Computed values

## cubic Heusler Mn3Ge (space group Fm-3m)
r2SCAN results
electronic DOS in a window of about ±0.2 eV centered on the Fermi energy: 0.550 states/eV per atom
Fermi-surface average of v_F: 3.108 10⁵ m/s
spin polarization near the Fermi level: 43.74 %
maximum spin magnetic moment on a single atom: 3.287 μB
experiment: Mn3Ge (D0_19, P63/mmc): ordered moment = 2.4 μB (for Mn, 77 K, composition Mn3.4Ge)

## hcp Ag (space group P6_3/mmc), -2.4% biaxial strain parallel to (0001)
PBEsol results
electronic DOS in a window of about ±0.2 eV centered on the Fermi energy: 0.287 states/eV per atom
Fermi-surface average of v_F: 13.43 10⁵ m/s

## RuBi2PbO6 (space group Pmm2)
PBEsol+U results
electronic DOS in a window of about ±0.2 eV centered on the Fermi energy: 0.240 states/eV per atom

## B2 PdTi
r2SCAN results
electronic DOS in a window of about ±0.2 eV centered on the Fermi energy: 1.408 states/eV per atom
Fermi-surface average of v_F: 3.808 10⁵ m/s

## Co4NiIrCu2 (space group P2/m)
PBEsol results
electronic DOS in a window of about ±0.2 eV centered on the Fermi energy: 1.223 states/eV per atom
spin polarization near the Fermi level: -59.21 %
maximum spin magnetic moment on a single atom: 1.716 μB

## RuWO4 (space group Cmmm), -2.25% biaxial strain parallel to (100)
PBEsol results
electronic DOS in a window of about ±0.2 eV centered on the Fermi energy: 0.434 states/eV per atom
strain energy: 23.69 meV atom⁻¹
average of the two in-plane principal stresses (tension taken as positive): -16.38 GPa

## CoReGe2 (space group P2_1)
PBEsol results
remark: doubtful
electronic DOS in a window of about ±0.2 eV centered on the Fermi energy: 0.430 states/eV per atom

## Bi2Rb3 (space group C2/c)
r2SCAN+rVV10 results
electronic DOS in a window of about ±0.2 eV centered on the Fermi energy: 0.934 states/eV per atom

## Sn4Au2NiPd (space group P-3m1), -1.2% biaxial strain parallel to (0001)
PBEsol results
electronic DOS in a window of about ±0.2 eV centered on the Fermi energy: 0.374 states/eV per atom
strain energy: 3.062 meV atom⁻¹
average of the two in-plane principal stresses (tension taken as positive): -2.001 GPa

## Ru2NbVN4 (space group Cm), -1.2% biaxial strain in the (001) plane
r2SCAN results
electronic DOS in a window of about ±0.2 eV centered on the Fermi energy: 0.454 states/eV per atom
strain energy: 3.942 meV atom⁻¹
average of the two in-plane principal stresses (tension taken as positive): -5.709 GPa

## MoIrO5 (space group Amm2), +2.4% biaxial strain parallel to (001)
r2SCAN results
electronic DOS in a window of about ±0.2 eV centered on the Fermi energy: 0.278 states/eV per atom
average of the two in-plane principal stresses (tension taken as positive): 12.24 GPa

## K2Ge2CS (space group P3m1), at the lattice parameters of K2Sn2CS
PBE results
electronic DOS in a window of about ±0.2 eV centered on the Fermi energy: 0.605 states/eV per atom

## Ni2ZrSrSb2 (space group R3m)
BLYP results
electronic DOS in a window of about ±0.2 eV centered on the Fermi energy: 0.221 states/eV per atom

## NbMoN2 (space group P-3m1), +1% biaxial strain in the (11-20) plane
PBEsol results
electronic DOS in a window of about ±0.2 eV centered on the Fermi energy: 0.405 states/eV per atom
strain energy: 4.547 meV atom⁻¹
average of the two in-plane principal stresses (tension taken as positive): 7.122 GPa

## Zr2TiVSi4 (space group Pmmm), at 5 GPa
PBE results
electronic DOS in a window of about ±0.2 eV centered on the Fermi energy: 0.523 states/eV per atom

## TaSe2 (space group P6_3/mmc), +0.75% biaxial strain parallel to (0001)
LDA results
electronic DOS in a window of about ±0.2 eV centered on the Fermi energy: 0.836 states/eV per atom